Computed values

C14H8ClCuN5O4 (space group Cc) by r2SCAN+rVV10 -> site moments (Cu) 0.67 μB